First-principles data

Formula & System & Method & Remark & Summed spin population Σρ(Cl) [electrons] & Summed spin population Σρ(O) [electrons] & Summed spin population Σρ(Y) [electrons] & Summed spin population Σρ(Zr) [electrons] \\
\hline
monoclinic ZrO2 & Cl–Y defect pair (Cl_O–Y_Zr), charge state +1, total spin 1/2, O site with CN = 3 (avg. O–Zr 2.09 Å), point group ≈ C1 & HSE06 & this charge is never the stable one & 0.14 & 0.88 & 0.00 & -0.01 \\